Computed values

Compound; Symmetry; Theory; Result
Ho2Al3Ge4; Cmce, #64; r2SCAN; density of states at the Fermi energy 0.23 per eV per atom
LuNi2O4; Fd-3m; r2SCAN+U; "logarithmic derivative of the magnetic moment with respect to volume 0.56; K 171 GPa"
GeP (germanium phosphide); R3m, #160; r2SCAN+rVV10; "ε″ (interband, 0.5 eV) 0.00; ε″ (interband, 0.75 eV) 0.01; ε″ (interband, 1 eV) 0.00; ε″ (interband, 1.25 eV) 0.01; ε″ (interband, 1.5 eV) 0.14; ε″ (interband, 2 eV) 0.63"
SrMnIrO6; P312, #149; r2SCAN+U; bulk modulus K 108 GPa
Cu4Si; Imma, #74; r2SCAN; worst-axis ρ0λ 11.8 ×10⁻¹⁶ Ω m²
Ti5MnRu6; Immm, #71; r2SCAN; average volume per atom 14.3 Å³/atom
ordered CsCd0.5Zn0.5F3; Fm-3m, #225; r2SCAN; effective mass of electrons 0.44 m0
Ti2CoB2; P4/mbm; r2SCAN; "⟨V_Bader⟩(Ti) 8.7 Å^3; ⟨V_Bader⟩(Co) 13.1 Å^3; ⟨V_Bader⟩(B) 10.8 Å^3"